First-principles data

When the (10-10) facet of Sn3IrLa3Ge2 (space group P-62m) (19.8 Å thin film) is calculated with DFT (r2SCAN) (remark: doubtful: the cells may differ in a second way, such as a distortion that only some of them made, so their differences needn't come from the stated change), the γ_surf is 0.6 J m-2. When the (110) facet of AlZnCa4 (space group P4/mmm) (13.0 Å thin film) is calculated with DFT-PBEsol (remark: doubtful), the N(E) within ~0.2 eV of E_F is 0.818 states/eV per atom. We ran r2SCAN+rVV10 on a freestanding sheet of NpO2F2 (space group R-3m) (N = 2 layers) and found that its energy of cleavage is 0.2 J m-2. When a Ge atom occupying an Al lattice site (site 1 of 2) in Al2Ga3In2P7 (space group R3m) (Ge doping level: 25%) is calculated with BLYP, the calculated energy of the lowest unoccupied state relative to the highest occupied state is 0.000 eV. We ran mBEEF on a neutral Sn-on-Pb antisite (site 1 of 2) in Pb3SnS4 (space group R-3m) (32-atom cell) and found that its calculated largest spacing between adjacent energy levels near the Fermi level is 0.434 eV and its calculated energy of the lowest unoccupied state relative to the highest occupied state is 0.434 eV. When CrLaCl3F3 (space group Fmm2) is calculated with MACE-MPA-0 (machine-learned potential), the maximum zone-centre vibrational frequency of the computational cell is 503.4 cm-1. When Ag substituting for Au (site 1 of 2) in AuIn2 (space group P31m) (1 in 9) is calculated with DFT-PBEsol, the lattice parameter a is 7.627 Å, the cell parameter along the c axis is 3.918 Å, the average bond length at the dopant site (9 nearest neighbors) is 2.905 Å and the relative change in volume per atom is 0.064 %. We ran DFT (LDA) on a freestanding sheet of GeO (space group Pca21) (layer number N = 1) and found that its E_vac − E_CBM is 2.6 eV. When a Bi atom occupying a Sn lattice site in SnRh6Mo (space group P4/mmm) (1/4 substitution) is calculated with BEEF-vdW, the N(E) within ~0.4 eV of E_F is 0.741 states/eV per atom. When a freestanding sheet of AgP2BiSe6 (space group R-3) (layer number N = 1) is calculated with rev-vdW-DF2, the electron effective mass m* is 0.19 m_e. We ran hybrid DFT (HSE06) on neutral antisite Sr on the Ca sublattice (next to 4 Ba and 8 Ca) in Ca5Sr4Ba4 (space group P-1) (26-atom supercell, referenced to the pure elements) (remark: doubtful: it includes the strain energy of another functional's geometry) and found that its formation energy E_f is 0.0 eV. When a neutral Sr-site vacancy in In4Y3Sr (space group P4/mmm) (32-atom supercell, referenced to the pure elements) is calculated with TM (remark: doubtful: it includes the strain energy of another functional's geometry), the formation energy E_f is 1.9 eV. When a S atom occupying a Cl lattice site (site 2 of 2) in ordered CsCl0.75Br0.25 (space group Cmmm) (1/12 substitution) is calculated with DFT (r2SCAN), the calculated largest spacing between adjacent energy levels near the Fermi level is 3.045 eV and the calculated energy of the lowest unoccupied state relative to the highest occupied state is 1.006 eV. We ran DFT-PBEsol on an As atom occupying a N lattice site (next to 4 Al) in Al3Ga2N4P (space group I-4m2) (As doping level: 12.5%) and found that its N(E) within ~0.4 eV of E_F is 0.062 states/eV per atom. We ran hybrid DFT (HSE06) on the (100) facet of ZnPd2LaMg (space group I-4m2) (8.0 Å thin film) (remark: doubtful: it includes the strain energy of another functional's geometry) and found that its γ_surf is 1.1 J m-2. When the (010) facet of Al5Cu2CoRh2 (space group Amm2) (6.3 Å thin film) is calculated with MACE-MPA-0 (machine-learned potential), the γ_surf is 1.5 J m-2. When a Tl atom occupying a Cd lattice site (next to 4 Se) in ordered Cd0.5Zn0.5Se0.75Te0.25 (space group Pm) (Tl doping level: 12.5%) is calculated with hybrid DFT (HSE06), the calculated energy of the lowest unoccupied state relative to the highest occupied state is 0.206 eV, the net spin magnetisation per cell is 1 μ_B and the highest spin magnetic moment among all atomic sites is 0.199 μ_B. We ran PET-OMAD-S (machine-learned potential) on Sn2In2AgCuSe8 (space group Imm2) and found that its Hill shear modulus is 19.29 GPa, its Young's modulus (Voigt–Reuss–Hill average) is 52.34 GPa, its maximum zone-centre vibrational frequency of the computational cell is 225.3 cm-1, its E_mix (ref. CuInSnSe4 and AgInSnSe4, both Imma) is 6.909 meV/atom, its Poisson's ratio ν_H in the Hill approximation is 0.357 and its v_L (polycrystal) is 3.761 km/s. We ran PET-OMAD-S (machine-learned potential) on the (001) facet of AlAu2 (space group I41/amd) (17.1 Å thin film) and found that its γ_surf is 0.7 J m-2. When a sheet of MgBi2Te4 (space group R-3m) (1 layer) is calculated with GAM, the hole effective mass m_h* harmonically averaged over directions is 0.451 m_e. When a Ga atom occupying a Si lattice site (5-fold site) in Cu4AuLa2Si3 (space group C222) (1/9 substitution) is calculated with DFT-PBEsol, the ΔE_sub is 0.4 eV. When the (100) facet of AlAg3 (space group C2/m) (8.0 Å thin film) is calculated with DFT (r2SCAN) (remark: doubtful: the cells may differ in a second way, such as a distortion that only some of them made, so their differences needn't come from the stated change), the N(E) within ~0.2 eV of E_F is 0.338 states/eV per atom. We ran DFT (r2SCAN) on a neutral Pt vacancy (4-fold site) in Y2MnPt3Si4 (space group P-4m2) (30-atom cell, from the pure elements) and found that its formation energy E_f is 1.5 eV. When InPd2Sr (space group R-3m) is calculated with BEEF-vdW, the N(E) within ~0.4 eV of E_F is 0.480 states/eV per atom. When ordered Hf0.75Ti0.25S0.5SeTe0.5 (space group Cm) is calculated with r2SCAN+D3(BJ), the formation enthalpy is -1.4 eV/atom. When the (110) facet of Zn5Ag4Hf (space group P4/mmm) (6.5 Å thin film) is calculated with r2SCAN+D3(BJ)-ATM, the work function φ is 4.4 eV. When a Tl atom occupying an In lattice site (site 2 of 3) in In4CuAg3Te8 (space group P-4) (1/8 substitution) is calculated with MACE-MPA-0 (machine-learned potential), the ΔE_sub is 0.6 eV. We ran AK13 on a Mn atom occupying a Mg lattice site (site 1 of 3) in wadsleyite (Mg2SiO4) (space group Imma) (1/8 substitution) and found that its net spin magnetisation per cell is 5.001 μ_B and its highest spin magnetic moment among all atomic sites is 4.605 μ_B. We ran hybrid DFT (HSE06) on Zr2HfSiC4 (space group P3m1) and found that its calculated largest spacing between adjacent energy levels near the Fermi level is 1.425 eV and its calculated energy of the lowest unoccupied state relative to the highest occupied state is 1.425 eV. When the (110) facet of β-Ni2P2O7 (9.9 Å thin film) is calculated with DFT (r2SCAN) (remark: not the ground state), the ionization potential is 7.0 eV. We ran DFT (r2SCAN) on La substituting for Th in K2SrThSe4 (space group P2/m) (1 in 4) and found that its ΔE_sub is 1.3 eV. We ran PET-MAD-S 1.6 (machine-learned potential) on a neutral W-site vacancy in Al3W (space group Pmm2) (32-atom supercell, W-rich conditions) and found that its formation energy E_f is 1.4 eV.